Simulation summary

Within r2SCAN+rVV10, the Mg(0001)–C49-structured TiSi2(111) interface is found to have a spacing of 1.85 Å. Within r2SCAN+rVV10, the Bi(0001)–La2SiO5(100) interface is found to have a spacing of 2.82 Å. the Au(001)–LiNbO3(11−20) interface was studied in r2SCAN+rVV10, where its spacing equals 2.14 Å. Ag(111) on CaCO3(10−14) (calcite structure) was studied in r2SCAN+rVV10, where its spacing equals 2.52 Å. Within r2SCAN+rVV10, Pt(111) on Ti5Si3(10−10) (Mn5Si3 structure) is found to have a spacing of 1.73 Å. Within r2SCAN+rVV10, the Ir(001)–α-silicon nitride-structured Si3N4(0001) interface is found to have a spacing of 1.70 Å. Within r2SCAN+rVV10, the Co(0001)–SnO2(110) interface is found to have a spacing of 1.50 Å. Pd(111) on NaTaO3(001) (orthorhombic perovskite structure) was studied in r2SCAN+rVV10, where its spacing equals 1.97 Å. Within r2SCAN+rVV10, the W(110)–Si2N2O(110) interface is found to have a spacing of 1.93 Å. Within r2SCAN+rVV10, Pd(001) on TiSi2(111) (C49 structure) is found to have a spacing of 1.01 Å. Within r2SCAN+rVV10, the Ni(111)–bixbyite-structured In2O3(110) interface is found to have a spacing of 1.49 Å. Ni(001) on ZrSiO4(101) (zircon structure) was studied in r2SCAN+rVV10, where its spacing equals 1.90 Å. Within r2SCAN+rVV10, the Pd(111)–Sc2Si2O7(111) interface is found to have a spacing of 2.02 Å. the Nb(110)–TaSi2(11−21) interface was studied in r2SCAN+rVV10, where its spacing equals 2.03 Å. the Li(110)–PbO(001) interface was studied in r2SCAN+rVV10, where its spacing equals 2.99 Å. the Ir(111)–Ta2C(0001) interface was studied in r2SCAN+rVV10, where its spacing equals 2.25 Å.